HSE run on wurtzite aluminium nitride in #186, Zr replacing Al neighboring O replacing N, lowest-energy configuration for each charge state (remark: not checked against measurements) finished: minimum principal component of the elastic dipole tensor, charge state +1, Fermi level at the valence band maximum (positive for expansion) = 9.9 eV, second-largest principal value of the elastic dipole tensor Pij at q = +1 with the Fermi level at the valence band edge (positive sign for expansion) = 10.1 eV, largest principal value of the elastic dipole tensor in charge state +1 with the Fermi level at the VBM (positive for lattice expansion) = 11.9 eV
DD-r2SCAN run on wurtzite GaN in P63mc, Sn on Ga's site next to a vacancy of N, in its lowest form at each charge (remark: not checked against measurements) finished: minimum principal component of the elastic dipole tensor, charge state +2, Fermi level at the valence band maximum (positive for expansion) = 5.3 eV, second-largest principal value of the elastic dipole tensor Pij at q = +2 with the Fermi level at the valence band edge (positive sign for expansion) = 9.1 eV, largest principal value of the elastic dipole tensor in charge state +2 with the Fermi level at the VBM (positive for lattice expansion) = 11.9 eV
r²SCAN run on zinc-blende GaAs in F-43m, interstitial Fe, in its lowest form at each charge finished: minimum principal component of the elastic dipole tensor, charge state +1, Fermi level at the valence band maximum (positive for expansion) = 3.5 eV, second-largest principal value of the elastic dipole tensor Pij at q = +1 with the Fermi level at the valence band edge (positive sign for expansion) = 3.5 eV, largest principal value of the elastic dipole tensor in charge state +1 with the Fermi level at the VBM (positive for lattice expansion) = 5.0 eV
HSE run on monoclinic ZrO2 in P21/c, N on O's site next to N on O's site, in its lowest form at each charge (remark: not checked against measurements) finished: minimum principal component of the elastic dipole tensor, charge state +4, Fermi level at the valence band maximum (positive for expansion) = 4.4 eV, second-largest principal value of the elastic dipole tensor Pij at q = +4 with the Fermi level at the valence band edge (positive sign for expansion) = 16.4 eV, largest principal value of the elastic dipole tensor in charge state +4 with the Fermi level at the VBM (positive for lattice expansion) = 19.7 eV
GGA-PBEsol run on cubic Sc2O3 in Ia-3, Mg on Sc's site next to a vacancy of Sc, in the lowest form on its migration path (remark: the pair may not be bound; a rival form or path lies close; not checked against measurements) finished: minimum principal component of the elastic dipole tensor, charge state -4, Fermi level at the valence band maximum (positive for expansion) = 9.8 eV, second-largest principal value of the elastic dipole tensor Pij at q = -4 with the Fermi level at the valence band edge (positive sign for expansion) = 10.7 eV, largest principal value of the elastic dipole tensor in charge state -4 with the Fermi level at the VBM (positive for lattice expansion) = 17.7 eV
r²SCAN run on diamond cubic elemental silicon, substitutional Te dopant neighboring a substitutional S dopant, lowest-energy configuration for each charge state finished: minimum principal component of the elastic dipole tensor, charge state +1, Fermi level at the valence band maximum (positive for expansion) = 4.4 eV, second-largest principal value of the elastic dipole tensor Pij at q = +1 with the Fermi level at the valence band edge (positive sign for expansion) = 4.4 eV, largest principal value of the elastic dipole tensor in charge state +1 with the Fermi level at the VBM (positive for lattice expansion) = 13.7 eV
r²SCAN run on 4H-carborundum, N interstitial neighboring a Si antisite on the C site, lowest-energy configuration for each charge state (remark: not checked against measurements) finished: minimum principal component of the elastic dipole tensor, charge state +1, Fermi level at the valence band maximum (positive for expansion) = 6.7 eV, second-largest principal value of the elastic dipole tensor Pij at q = +1 with the Fermi level at the valence band edge (positive sign for expansion) = 28.6 eV, largest principal value of the elastic dipole tensor in charge state +1 with the Fermi level at the VBM (positive for lattice expansion) = 43.6 eV
DD-r2SCAN run on hexagonal lanthanum sesquioxide in #164, H interstitial neighboring Zr replacing La, lowest-energy configuration for each charge state (remark: not checked against measurements) finished: lowest eigenvalue of the elastic dipole tensor in charge state 0 (positive for lattice expansion) = -4.5 eV, middle principal value of the elastic dipole tensor Pij at q = 0 (positive = expands the crystal) = -1.7 eV, maximum eigenvalue of the elastic dipole tensor Pij for q = 0 (positive = expansive) = 3.1 eV